compound  system  theory  remark  result
gas-phase dissociative electron attachment e⁻ + SiH2Ph → SiHPh⁻ + H  -  PBE0-D3(BJ)//ωB97X-D3(BJ)  not checked against measurements  0 K thermochemical threshold energy 1.62 eV
CH3C(C)CH3* on Ni(111)  -  r²SCAN+rVV10//rev-vdW-DF2  the same calculation in rev-vdW-DF2 missed its lab check  E_form using CH4 gas and H2 gas as references 3.25 eV
isolated slab with 4 metal-atom layers built from bulk ferroelectric Pca21 HfO2 in the (100) orientation  c as the polar axis, lateral cell dimensions optimized, areas of the unrelaxed slab, no adsorbates  r²SCAN+rVV10  not checked against measurements; the film left that phase as it relaxed, and what it became depends on the search  surface excess energy per unit area relative to the parent crystal, averaged over both sides 1.422 J m-2; total energy relative to the bulk m-phase (P21/c) 605.5 meV per cation; size of the vacuum-level shift from one face to the other 0.00 eV
clean (0001) facet of Ru  reaction [CH3O3S]* + HfCp(NMe2)3 → NMe2* + [CH3O3S]Hf(C5H5)(NMe2)2* (HfCp(NMe2)3 = (cyclopentadienyl)tris(dimethylamido)hafnium) at a full inhibitor layer of methanesulfonic acid (bound by MeSO3H → CH3SO3* + ½ H2; 5.7 per nm²), cell footprint 1.57 nm², gas pressure set to 10 Pa  transition-state theory on rev-vdW-DF2//r²SCAN+rVV10  not checked against measurements; from a constrained structure, not a true saddle; its electronic state is in doubt; the final products' energy is unknown; with estimated vibrations  log10 of the net rate per site in s⁻¹ at 150 °C, ignoring competing reactions -78.1; log10 of the net rate per site in s⁻¹ at 250 °C, ignoring competing reactions -64.5; log10 of the net rate per site in s⁻¹ at 350 °C, ignoring competing reactions -55.3
gaseous Si(CH3)3(OCH(CH2N(CH3)2)(CH3))  -  PBE0-D3(BJ)  -  longest C-N bond length 1.45 Å; Si–O distance 1.65 Å; Si–C distance 1.87 Å
one additional O atom incorporated in an amorphous Ir45Ta55 matrix  mean across simulation boxes, uncorrected for zero-point motion  PBEsol on rescaled r²SCAN geometries  not checked against measurements; a site's energy may be too low, if the glass itself settled; for H in metallic glasses such barriers are mostly above the measured ones; a learned potential made the glass  activation barrier for diffusion 2.00 eV
amorphous In-Ga-Zn oxide (In:Ga:Zn = 2:3:1)  O atom (of a hydroxyl; neighbours In at 2.15 Å (which has 6 O), In at 2.24 Å (6 O), In at 2.39 Å (5 O); H at 0.981 Å; 0.98 Å from the defect) at interstitial H (charge +1; as a hydroxyl; nearest metals Ga at 2.6 Å, In at 2.6 Å, Ga at 2.7 Å, In at 2.8 Å and In at 3.0 Å)  HSE06 on r²SCAN geometries  such values missed their lab check; a learned potential made the glass  electric quadrupole coupling constant C_Q of the O-17 nucleus -5.39 MHz; electric field gradient asymmetry parameter 0.05
180° domain wall on the (11-20) plane in wurtzite Al0.917Gd0.083N  inversion domain boundary of armchair type, one random atomic arrangement on 240 sites, no configurational averaging  LDA on r²SCAN+rVV10 geometries  not checked against measurements  domain wall energy 253 mJ/m²; mean DW migration barrier, planar wall, per step 266 mJ/m²
amorphous SiO2 surface bearing 4.1 OH groups per nm²  reaction O-[C3H9Si]* + MoCp2H2 → O-MoH(C5H5)2* + [C3H9Si]H (MoCp2H2 = bis(cyclopentadienyl)dihydridomolybdenum) at a full inhibitor layer of (dimethylamino)trimethylsilane (bound by SiMe3(NMe2) + H* → SiC3H9* + C2H7N; 2.8 per nm²), slab cell with a surface area of 1.45 nm²  r²SCAN+rVV10  a spectator ligand has slipped on or left its metal; one patch of a glass that a learned potential made; the slab has a lower form  Bader charge of the reacting O atom at the transition state -1.58 e; Bader charge of the reacting Si atom at the transition state 2.93 e; Bader charge of the reacting Mo atom at the transition state 1.52 e; Bader charge of the reacting H atom at the transition state -0.58 e
gaseous InBr3(SMe2)  name: tribromo(dimethyl sulfide)indium  ωB97M-V//ωB97X-D3(BJ)  not checked against measurements  IE_v 10.09 eV; vertical electron affinity 0.31 eV; adiabatic electron affinity (AEA) 1.64 eV; anion VDE 2.70 eV
B1 MgO  Nb-for-Mg substitution (NbMg), q = +3, defect density 1×10²⁰ cm⁻³, without phonon-carrier scattering  PBEsol (partly with r²SCAN force constants) + T-matrix and Boltzmann transport  the same calculation in r2SCAN missed its lab check on dopants that give free carriers  lattice thermal conductivity at 300 K with defect scattering from the mass difference only 44.7 W/mK
non-crystalline Ga2O3  mean spectrum of 8 random O atoms, melt-quench model no. 4, without defects, 1 eV smearing, energy calibration from the experimental ZnO peak position  r²SCAN with half a core hole  not checked against measurements; a learned potential made the glass  O K-edge XAS peak cross-section (1st of 2 peaks) 1.16 Mb; O K-edge absorption cross section at the 2nd of 2 peaks 0.95 Mb